Computed values

HF adsorbed on α-quartz SiO2(0001) with 9.7 F per nm², coverage 0.70 per nm², intact by CCSD(T)-corrected RPA+rSE//r²SCAN+rVV10 (remark: not checked against measurements) => adsorption energy (negative if bound) -0.24 eV
SiHMe3 adsorbed on a free sheet of graphene, intact molecule, surface coverage 0.77 nm^-2 by r²SCAN+rVV10 (remark: not checked against measurements) => adsorption energy (negative if bound) -0.32 eV
thiophene adsorbed on β-Si3N4(0001) with 6.0 NH2 and 6.0 NH per nm², intact molecule, surface coverage 0.67 nm^-2 by r²SCAN+rVV10 (remark: not checked against measurements) => adsorption energy (negative if bound) -0.41 eV
Zr(NEtMe)4 adsorbed on Si(111), with one CH3 on each top Si atom, intact molecule, surface coverage 0.65 nm^-2 by rev-vdW-DF2//r²SCAN+rVV10 (remark: not checked against measurements) => adsorption energy (negative if bound) -0.60 eV
GeCl₄/hydroxylated m-HfO₂(-111), OH density 2.3 nm⁻² terminal and 2.3 nm⁻² bridging, intact molecule, surface coverage 0.76 nm^-2 by HSE06-D3//r²SCAN+rVV10 (remark: not checked against measurements; at best metastable, as a reacted form is lower in r2SCAN+rVV10) => adsorption energy (negative if bound) -1.65 eV
InCl₃ adsorbate on hydroxylated hexagonal wurtzite ZnO(10-10) with surface densities of 3.0 nm⁻² terminal OH, 3.0 nm⁻² bridging OH and 3.0 nm⁻² H₂O, intact molecule, surface coverage 0.75 nm^-2 by HSE06-D3//r²SCAN+rVV10 (remark: not checked against measurements; counts from the monomer, though the vapour can be largely dimers; a bond of the surface opens) => adsorption energy (negative if bound) -2.26 eV
NO/W(110) by r²SCAN+rVV10//rev-vdW-DF2 (remark: the same calculation in rev-vdW-DF2 missed its lab check; some starts fell apart, so it may be short-lived) => adsorption energy E_ads (negative = bound) -3.95 eV, formation energy referenced to gas-phase NH₃, H₂O and H₂ 0.51 eV
NbCl₅ on clean Ge(100)-p(2×2) with buckled dimers, intact molecule, surface coverage 0.78 nm^-2 by ωB97M-V//r²SCAN+rVV10 (remark: the same calculation in r2SCAN+rVV10 missed its lab check; partly dissociated, with a bond stretched by over 18%) => adsorption energy (negative if bound) -2.18 eV
WBr₃/t-WSi₂(112) (Si-terminated) by optB88-vdW//rev-vdW-DF2 (remark: the same calculation in rev-vdW-DF2 missed its lab check) => adsorption energy E_ads (negative = bound) -5.46 eV, ΔE_f (vs. W(s), HBr(g), H₂(g)) -3.94 eV
CHCCHCHCHO/Mo(110) by rev-vdW-DF2 (remark: this method missed its lab check) => adsorption energy E_ads (negative = bound) -6.22 eV, formation energy referenced to gas-phase CH₄, H₂O and H₂ 2.89 eV
MeSH adsorbed on bare α-Al2O3(0001), intact molecule, surface coverage 0.73 nm^-2 by rev-vdW-DF2//r²SCAN+rVV10 (remark: not checked against measurements) => adsorption energy (negative if bound) -1.21 eV
ZnEt2 adsorbed on chlorinated rutile TiO2(110), with 2.6 terminal Cl and 2.6 bridging Cl per nm², intact molecule, surface coverage 0.87 nm^-2 by rev-vdW-DF2//r²SCAN+rVV10 (remark: not checked against measurements; depends on the slab's thickness; at best metastable, as a reacted form is lower in r2SCAN+rVV10) => adsorption energy (negative if bound) -0.83 eV
CO₂ on fluorinated monoclinic ZrO₂(-111) with 18.0 F/nm², intact molecule, surface coverage 0.75 nm^-2 by rev-vdW-DF2//r²SCAN+rVV10 (remark: not checked against measurements; the surface is metastable, as it has a lower form) => adsorption energy (negative if bound) -0.23 eV
AlCl3 adsorbed on Ru(0001) by RPBE//rev-vdW-DF2 (remark: the same calculation in rev-vdW-DF2 missed its lab check; some starts fell apart, so it may be short-lived) => adsorption energy E_ads (negative = bound) -1.16 eV, ΔE_f (vs. Al(s), HCl(g), H₂(g)) -4.05 eV
acetylacetone (enol) adsorbed on TiN(111), with a full layer of NH in the places of the next N, intact molecule, surface coverage 1.08 nm^-2 by vdW-DF2 (remark: not checked against measurements; an idealized termination) => adsorption energy (negative if bound) -0.54 eV
TaCl₅ adsorbed on the clean RuAl(110) surface, intact molecule, surface coverage 1.00 nm^-2 by rev-vdW-DF2 (remark: the same calculation in r2SCAN+rVV10 missed its lab check; at best metastable, as a reacted form is lower in r2SCAN+rVV10) => adsorption energy (negative if bound) -3.14 eV
H₂S on GaN(0001) carrying Cl at a 3:4 ratio to the top Ga atoms, intact molecule, surface coverage 0.95 nm^-2 by ωB97M-V//r²SCAN+rVV10 (remark: not checked against measurements; the slab has an unscreened polarization field; a bond of the surface opens) => adsorption energy (negative if bound) -0.41 eV
atomic S adsorbed on bare NiAl(110), coverage 1.08 per nm² by rev-vdW-DF2 (remark: the same calculation in r2SCAN+rVV10 missed its lab check) => adsorption energy (negative if bound) -4.97 eV
Si-terminated hexagonal MoSi₂(10-11) with adsorbed MoOBr₂ by r²SCAN+rVV10//rev-vdW-DF2 (remark: the same calculation in rev-vdW-DF2 missed its lab check) => adsorption energy E_ads (negative = bound) -4.48 eV, reaction energy to form it from solid molybdenum and gaseous HBr, H₂O and H₂ -3.69 eV
dichloro(tetramethylethylenediamine)cobalt adsorbed on bare Cu(111), intact molecule, surface coverage 1.14 nm^-2 by rev-vdW-DF2 (remark: the same calculation in r2SCAN+rVV10 missed its lab check; partly dissociated, with a bond stretched by over 18%; at best metastable, as a reacted form is lower in r2SCAN+rVV10) => adsorption energy (negative if bound) -1.68 eV
HF on bare C-type (bixbyite) In₂O₃(111), intact molecule, surface coverage 0.56 nm^-2 by RPA@PBEsol//r²SCAN+rVV10 (remark: not checked against measurements; at best metastable, as a reacted form is lower in r2SCAN+rVV10) => adsorption energy (negative if bound) -0.20 eV
butanal adsorbed on bare α-MoO3(010), intact molecule, surface coverage 0.77 nm^-2 by r²SCAN+rVV10 => adsorption energy (negative if bound) -0.52 eV
TiCl₄ adsorbed on GaAs(110) with one OH on each top Ga and one H on each top As, intact molecule, surface coverage 0.74 nm^-2 by HSE06-D3//r²SCAN+rVV10 (remark: not checked against measurements; the surface is metastable, as it has a lower form; at best metastable, as a reacted form is lower in r2SCAN+rVV10) => adsorption energy (negative if bound) -1.29 eV
IrCp(CO)2 adsorbed on Si-terminated IrSi(011) (axes b < a < c) by r²SCAN+rVV10//rev-vdW-DF2 (remark: the same calculation in rev-vdW-DF2 missed its lab check) => adsorption energy E_ads (negative = bound) -2.74 eV, reaction energy to form it from solid iridium and gaseous CH₄, H₂O and H₂ 8.88 eV
cod adsorbed on Ir(211), cod: 1,5-cyclooctadiene by optB88-vdW//rev-vdW-DF2 (remark: the same calculation in rev-vdW-DF2 missed its lab check) => adsorption energy E_ads (negative = bound) -3.17 eV, E_form using CH₄ gas and H₂ gas as references 4.95 eV
MeOH adsorbed on Si0.5Ge0.5(100), with OH on each dimer's Si and H on its Ge, on alternate sides of the row, coverage 0.82 per nm², intact by r²SCAN+rVV10 (remark: not checked against measurements; one random arrangement of the alloy) => adsorption energy (negative if bound) -0.71 eV